Computed values

Calculations on a neutral arsenic-site vacancy in tetragonal AsNiRh in P4/nmm, tetragonal (24-atom supercell, elemental reference states) with DFT-r2SCAN yield a formation energy of 3.77 eV. Calculations on a neutral iridium-on-niobium antisite in A15 IrNb₃ (supercell size: 32 atoms, chemical potential limit: Nb-rich) with DFT-PBEsol yield a formation energy of 1.71 eV.